crystal, symmetry, system, method, remark, result
MoWO5, Amm2, -, r²SCAN, -, density of states within about 0.2 eV of the Fermi level 0.306 states/eV per atom
ScRh3B2, No. 191, "[0001], [1-100] shear strain component = +1.5%", GGA-PBEsol, -, density of states within about 0.2 eV of the Fermi level 0.436 states/eV per atom; energy relative to the unstrained cell 1.015 meV/atom; shear stress 1.752 GPa
Ti3Ni2Ga, No. 123, -, MS-B86bl, -, density of states within about 0.2 eV of the Fermi level 1.017 states/eV per atom
HfNbSi2C4, No. 156, (0001)-plane biaxial strain: -1.5%, HSE, -, "density of states within about 0.2 eV of the Fermi level 0.348 states/eV per atom; energy relative to the unstrained cell 6.617 meV/atom; mean in-plane stress, positive in tension -5.793 GPa"
Ti5Ta, No. 189, -, optB88-vdW, -, density of states within about 0.2 eV of the Fermi level 1.494 states/eV per atom
Gd2N, No. 166, -, HSE, -, density of states within about 0.2 eV of the Fermi level 0.457 states/eV per atom; spin polarisation near the Fermi level 22.20 %; largest spin moment on one atom 7.172 μB
LuO3, Cmcm, -, r2SCAN+rVV10, -, density of states within about 0.2 eV of the Fermi level 1.079 states/eV per atom
titanium triselenide (TiSe3), No. 11, -, GFN1-xTB (tight binding), doubtful, density of states within about 0.2 eV of the Fermi level 0.210 states/eV per atom